{"compound": "Cs₂Sn₂O₃", "space_group": "Pnma", "method": "r2SCAN's bands fitted to HSE06's (with spin-orbit coupling)", "band gap used in the calculation (HSE06 with spin-orbit coupling) [eV]": 3.40}
{"compound": "wurtz-stannite Cu₂MgSiSe₄", "method": "r2SCAN's bands fitted to HSE06's (with spin-orbit coupling)", "band gap used in the calculation (HSE06 with spin-orbit coupling) [eV]": 2.07}
{"compound": "Cu2CdSiTe2Se2", "space_group": "C2", "system": "temperature: 300, bands: hse06, carriers: holes, doping: 19", "method": "r2SCAN's bands fitted to HSE06's (with spin-orbit coupling)", "band gap used in the calculation (HSE06 with spin-orbit coupling) [eV]": 1.23}
{"compound": "CdBe₂Se₃", "space_group": "Fdd2", "method": "r2SCAN's bands fitted to HSE06's (with spin-orbit coupling)", "band gap used in the calculation (HSE06 with spin-orbit coupling) [eV]": 3.28}
{"compound": "MgZnSe2", "space_group": "Pmn21", "method": "r2SCAN's bands fitted to HSE06's (with spin-orbit coupling)", "band gap used in the calculation (HSE06 with spin-orbit coupling) [eV]": 2.78}
{"compound": "Ba₄Bi₂O", "space_group": "I4mm", "method": "r2SCAN's bands fitted to HSE06's (with spin-orbit coupling)", "band gap used in the calculation (HSE06 with spin-orbit coupling) [eV]": 0.53}
{"compound": "La₃BiS₆", "space_group": "P2₁/m", "system": "temperature: 900, bands: hse06, carriers: holes, doping: 19", "method": "r2SCAN's bands fitted to HSE06's (with spin-orbit coupling)", "band gap used in the calculation (HSE06 with spin-orbit coupling) [eV]": 1.75}
{"compound": "Mg₃ZnTe₄", "space_group": "I4̄2m", "system": "temperature: 600, bands: hse06, carriers: electrons, doping: 19", "method": "r2SCAN's bands fitted to HSE06's (with spin-orbit coupling)", "band gap used in the calculation (HSE06 with spin-orbit coupling) [eV]": 2.72}
{"compound": "SrSCl", "space_group": "Immm", "method": "r2SCAN's bands fitted to HSE06's (with spin-orbit coupling)", "band gap used in the calculation (HSE06 with spin-orbit coupling) [eV]": 3.18}
{"compound": "chalcopyrite MgSnP₂", "method": "r2SCAN's bands fitted to HSE06's (with spin-orbit coupling)", "band gap used in the calculation (HSE06 with spin-orbit coupling) [eV]": 2.09}
{"compound": "Cu₂ZrSe₂S", "space_group": "C2/m", "method": "r2SCAN's bands fitted to HSE06's (with spin-orbit coupling)", "band gap used in the calculation (HSE06 with spin-orbit coupling) [eV]": 1.15}
{"compound": "CuMg₂GaSe₄", "space_group": "I4̄", "system": "temperature: 600, bands: hse06, carriers: electrons, doping: 19", "method": "r2SCAN's bands fitted to HSE06's (with spin-orbit coupling)", "band gap used in the calculation (HSE06 with spin-orbit coupling) [eV]": 2.14}
{"compound": "chalcopyrite CuAlS₂", "method": "r2SCAN's bands fitted to HSE06's (with spin-orbit coupling)", "band gap used in the calculation (HSE06 with spin-orbit coupling) [eV]": 3.14}
{"compound": "Al₂SnTe", "space_group": "I4̄2d", "method": "r2SCAN's bands fitted to HSE06's (with spin-orbit coupling)", "band gap used in the calculation (HSE06 with spin-orbit coupling) [eV]": 1.46}
{"compound": "NbSe2I2", "space_group": "C2/m", "method": "r2SCAN's bands fitted to HSE06's (with spin-orbit coupling)", "band gap used in the calculation (HSE06 with spin-orbit coupling) [eV]": 1.76}
{"compound": "YSb₃S₆", "space_group": "P2₁/m", "method": "r2SCAN's bands fitted to HSE06's (with spin-orbit coupling)", "band gap used in the calculation (HSE06 with spin-orbit coupling) [eV]": 1.49}
{"compound": "Al₄SiC₄", "space_group": "Pnma", "system": "temperature: 900, bands: hse06, carriers: holes, doping: 19", "method": "r2SCAN's bands fitted to HSE06's (with spin-orbit coupling)", "band gap used in the calculation (HSE06 with spin-orbit coupling) [eV]": 2.04}
{"compound": "Bi2GeTe4", "space_group": "R-3m", "method": "r2SCAN's bands fitted to HSE06's (with spin-orbit coupling)", "band gap used in the calculation (HSE06 with spin-orbit coupling) [eV]": 0.06}
{"compound": "aragonite CaCO₃", "space_group": "Pnma", "method": "r2SCAN's bands fitted to HSE06's (with spin-orbit coupling)", "band gap used in the calculation (HSE06 with spin-orbit coupling) [eV]": 6.26}
{"compound": "InGa₃Te₄", "space_group": "P6₃mc", "method": "r2SCAN's bands fitted to HSE06's (with spin-orbit coupling)", "band gap used in the calculation (HSE06 with spin-orbit coupling) [eV]": 0.79}
{"compound": "Ta₂S₉", "space_group": "P1̄", "method": "r2SCAN's bands fitted to HSE06's (with spin-orbit coupling)", "band gap used in the calculation (HSE06 with spin-orbit coupling) [eV]": 1.74}
{"compound": "HgGa4As4Se", "space_group": "Imm2", "system": "temperature: 600, bands: hse06, carriers: electrons, doping: 19", "method": "r2SCAN's bands fitted to HSE06's (with spin-orbit coupling)", "band gap used in the calculation (HSE06 with spin-orbit coupling) [eV]": 0.96}
{"compound": "α-CsSb", "method": "r2SCAN's bands fitted to HSE06's (with spin-orbit coupling)", "band gap used in the calculation (HSE06 with spin-orbit coupling) [eV]": 1.05}
{"compound": "Cu₂BeSnTe₄", "space_group": "I4̄", "method": "r2SCAN's bands fitted to HSE06's (with spin-orbit coupling)", "band gap used in the calculation (HSE06 with spin-orbit coupling) [eV]": 0.70}